Within GGA-PBE, ordered Mg$_{0.5}$Cd$_{0.5}$S$_{0.5}$Te$_{0.5}$ (P3m1) (+3% biaxial strain parallel to (0001)) is found to have a relative change in the (0001) interplanar spacing of -2.425 %.
Al$_2$Cu (P$\bar{3}$m1) (-1% biaxial strain parallel to (0001)) was studied in GGA-PBEsol, where its relative change in the (0001) interplanar spacing equals 0.540 %.
ordered SnSi$_{1.5}$Ge$_{1.5}$C (R3m) (+1.2% biaxial strain parallel to (0001)) was studied in GGA-PBEsol, where its relative change in the (0001) interplanar spacing equals -0.517 %.
Within PBE+D3(BJ), NbWSe$_4$ (P$\bar{6}$m2) (+1.2% biaxial strain parallel to (0001)) is found to have a relative change in the (0001) interplanar spacing of -0.374 %.
w-boron nitride (P6$_3$mc) (+0.75% biaxial strain parallel to (0001)) was studied in GGA-PBEsol, where its relative change in the (0001) interplanar spacing equals -0.084 %.
Within r2SCAN+D3(BJ), WNb$_3$Se$_7$Te (P3m1) (+1.5% biaxial strain parallel to (0001)) is found to have a relative change in the (0001) interplanar spacing of -0.501 %.
ordered Mg$_{0.2}$Zn$_{0.8}$O (R3m) (+4.5% biaxial strain parallel to (0001)) was studied in GGA-PBE, where its relative change in the (0001) interplanar spacing equals -3.194 %.
ordered Ge$_{0.875}$Si$_{0.125}$ (P3m1) (-0.5% biaxial strain parallel to (0001)) was studied in GGA-PBE, where its relative change in the (0001) interplanar spacing equals 0.167 %.